Within PBEsol, RuNiGaAl [#99] is found to have a density of electronic states g(E) within roughly 0.2 eV on either side of the Fermi level of 0.352 states/eV per atom and a mean magnitude of the group velocity on the Fermi surface of 5.261 10⁵ m/s.
Within PBE, YScInN3 [#65] is found to have a unit cell dimension a of 4.747 angstrom, a b-axis length of 14.01 angstrom and a lattice constant c of 4.771 angstrom.
A C atom occupying a N lattice site (next to 3 Al and 1 Ga) in Ga2AlN3 [#156] (1 in 12) was studied in r2SCAN (remark: doubtful: it includes the strain energy of another functional's geometry), where its energy of substitution equals 4.50 eV.
a (100)-oriented beta-silver selenide surface (9.0 Å film) was studied in LDA, where its E_vac − E_CBM equals 4.57 eV.
Within LDA, TiVS4 [#10] (remark: doubtful: it includes the strain energy of another functional's geometry) is found to have a heat of formation of -1.24 eV/atom.
Within LDA, SnGe [P63mc] (remark: doubtful) is found to have a density of electronic states g(E) within roughly 0.2 eV on either side of the Fermi level of 0.040 states/eV per atom.
The (11-20) surface of MoSiC2 [P3m1] (9.4 Å film) was studied in PW91, where its density of electronic states g(E) within roughly 0.2 eV on either side of the Fermi level equals 0.402 states/eV per atom.
Fe2P-type CoNiP was studied in LAK (remark: doubtful: it includes the strain energy of another functional's geometry), where its mixing energy relative to Ni2P and Co2P in the P-62m structure equals 36.77 meV atom⁻¹.
A Pb atom occupying a Zr lattice site in HfZr2N3 [#164] (1 in 8) was studied in WC (remark: doubtful: it includes the strain energy of another functional's geometry), where its energy of substitution equals 7.00 eV.
Within vdW-DF-C09, a (001)-oriented ordered Ge0.5Si0.5O2 surface [#13] (4.7 Å film) is found to have an E_vac − E_CBM of 4.33 eV.
Within HSE06@PBE, In3Al5GaN9 [#143] (far pair) is found to have a calculated largest energy gap near the Fermi level of 1.600 eV and a calculated energy gap between occupied and unoccupied states of 1.600 eV.
a (110)-oriented MnCo2Ni surface [#25] (6.1 Å film) was studied in r²SCAN+rVV10 (remark: doubtful: it includes the strain energy of another functional's geometry), where its surface formation energy equals 2.32 J m-2.